compound; symmetry; theory; remark; result
vacancy-ordered double perovskite K2PdBr6; -; r²SCAN+rVV10; -; "nearest neighbours (Pd–Br) 2.48 Å; nearest neighbours (K–Br) 3.60 Å"
vanadium nickel boride VNiB2; Pnma; r2SCAN meta-GGA; -; resistivity times mean free path along worst axis 40.9 ×10⁻¹⁶ Ω m²
telluropalladinite (Pd9Te4); -; r2SCAN meta-GGA; -; states at the Fermi level 0.36 per eV per atom
ScHf2NbCo8 intermetallic; R3m; r2SCAN meta-GGA; metallic, and in good metals electrons carry most of the heat; "bulk over shear modulus 2.21; longitudinal sound speed 5.35 km/s; transverse sound speed 2.84 km/s; mean sound speed 3.17 km/s; Debye temperature 398 K; minimum lattice thermal conductivity 1.1 W/(m K)"
copper tin phosphide Cu2SnP; Pmmn; r2SCAN meta-GGA; -; states at the Fermi level 0.42 per eV per atom
Y2NiPd intermetallic; Pmn2_1; r2SCAN meta-GGA; -; states at the Fermi level 0.72 per eV per atom
cesium copper manganese chloride CsCuMnCl5; C2/c; r²SCAN+U+rVV10; -; magnetisation 0.22 T
Li2Zr2Pt2GaAl; P-4m2; r2SCAN meta-GGA; -; "quadrupole coupling size (Ga) 1.25 MHz; highest NQR line (Ga) 0.624 MHz; field gradient Vzz (Al) -0.093 ×10²¹ V/m²; field gradient's asymmetry (Al) 0.00; quadrupole coupling size (Al) 0.330 MHz; highest NQR line (Al) 0.099 MHz"
C12H17Cl2NO4; P-1; r²SCAN + spin-orbit coupling; -; "valence spin splitting 0.00 meV; valence spin splitting coefficient α 0.00 eV Å; conduction spin splitting 0.00 meV; conduction spin splitting coefficient α 0.00 eV Å"
AsSeI; P21/c; r²SCAN + spin-orbit coupling; -; r2SCAN gap with the coupling 1.55 eV
Rb2LiGaBi2 intermetallic; Ibam; r²SCAN+rVV10; -; volume 33.6 Å³/atom
Y4Au2In5 intermetallic; P2/m; r2SCAN meta-GGA; -; "mean Bader basin volume (Y) 16.8 Å³; mean Bader basin volume (Au) 27.5 Å³; mean Bader basin volume (In) 30.4 Å³"
Sc10RuZn3 intermetallic; P6_3/mmc; r2SCAN meta-GGA; -; "electrons per atom (filled shells, Sc 3d) 1.9; band centre from the Fermi level (filled shells, Sc 3d) -1.20 eV; electrons per atom (filled shells, Ru 4d) 7.6; band centre from the Fermi level (filled shells, Ru 4d) -2.62 eV; electrons per atom (filled shells, Zn 3d) 9.9; band centre from the Fermi level (filled shells, Zn 3d) -7.08 eV"
CsSrBr2Cl; P4/mbm; r²SCAN+rVV10; -; "electron density of states mass 0.38 m_e; effective density of conduction states at 300 K 6e+18 per cm³; distance to the next conduction band 0.64 eV; hole mass 4.1 m_e; hole density of states mass 6.9 m_e; effective density of valence states at 300 K 4.5e+20 per cm³"
CeZrN2Te; P21/m; r2SCAN meta-GGA; -; volume 20.0 Å³/atom
In3AlSb4; P-43m; r²SCAN+rVV10; -; "electrons per atom (filled shells, Sb 5p) 3.5; band centre from the valence band top (filled shells, Sb 5p) -2.53 eV"